beta-Li3TaO4 in C2/c was studied in r2SCAN meta-GGA, where its net magnetic moment equals 0.00 μB per atom.
Al2 Ba1 I6 Te1 in P1 was studied in r2SCAN+rVV10, where its energy above competing phases equals 26 meV/atom.